DFT results

formula & system & theory & remark & ε(+4/+2) − E$_{VBM}$, a-In$_3$GaZn$_2$O$_8$ [eV] & ε(+2/0) − E$_{VBM}$, a-In$_3$GaZn$_2$O$_8$ [eV] \\
\hline
near-interfacial V_O defect with one S atom added, a-HfO$_2$ on a-In$_3$GaZn$_2$O$_8$ & 0.1 Å into the amorphous HfO2 from interface 1 & TASK & one site in one model; the glass itself may hold the carrier; includes a wider rearrangement of the stack; the same calculation in HSE06 missed its lab check & 0.43 & 0.69 \\